Calculated properties

compound  symmetry  system  method  result  lab value
In3AlO6  R3  -0.8% uniaxial strain along [0001]  SevenNet-l3i5 (machine-learned potential)  total energy per atom referenced to zero strain 0.432 meV atom⁻¹; axial stress under uniaxial loading (tensile positive) -1.450 GPa  -
MoNbTi2O8  C2/m  at 4 GPa  optB88-vdW  net magnetization 0.2 Bohr magnetons per atom  -
CsK3Cl4  Pm-3m  -0.8% biaxial strain in the (001) plane  HSE06  computed Eg (direct) 5.821 eV  -
rhombohedral MgPbZn₃S₅  R3m, rhombohedral  lattice fixed to that of MgCdZn₃S₅  rSCAN  direction-averaged hole mass mh (harmonic mean) 1.125 m0  -
rutile HfO₂  -  +1.6% (001) biaxial strain, out-of-plane dimension fixed  GW (G0W0 from PBE)  computed band gap 5.6 eV  unstrained HfO2 (monoclinic, P21/c): band gap = 5.7 eV
hexagonal ScTiInC  P6̄m2, hexagonal  -  PBE  electronic density of states near the Fermi level (within about 0.2 eV) 0.618 states/eV per atom  -
CuPt-ordered In₀.₅Ga₀.₅Sb  -  under biaxial strain of -1.6% in the (0001) plane  PBE+D3(BJ)  total energy per atom referenced to zero strain 4.915 meV atom⁻¹; mean in-plane stress σ∥ (positive = tensile) -1.546 GPa  -
orthorhombic ordered MnSe₀.₇₅Te₀.₂₅  Pmm2, orthorhombic  -3.6% uniaxial deformation along [100], cell otherwise fixed  MACE-MPA-0 (machine-learned potential)  total energy per atom referenced to zero strain 6.783 meV atom⁻¹; axial stress under uniaxial loading (tensile positive) -2.880 GPa  -